DFT results

compound  symmetry  theory  net spin moment [μB/atom]
AlN  P42/mnm  HSE06 hybrid DFT  0.0